hydroxylated monoclinic HfO2(-111) surface (2.3 terminal OH/nm², 2.3 bridging OH/nm²), Cl atom (bonded to Ta; Cl-Ta 2.33 Å) of intact adsorbed TaCl5, 0.76 nm⁻² coverage | r2SCAN ΔSCF on r2SCAN+rVV10 geometries (remark: not checked against measurements; a bond of the surface opens) | Cl 2p3/2 core-level shift vs. the mean of the 5 Cl atoms bonded to Ta in gas-phase TaCl5 -2.34 eV | initial-state contribution to the Cl 2p3/2 XPS shift relative to Cl bonded to Ta in the isolated TaCl5 molecule, averaged over 5 such atoms -1.31 eV | final-state part of the Cl 2p3/2 XPS binding-energy shift relative to Cl bonded to Ta in isolated TaCl5, mean over 5 such atoms -1.03 eV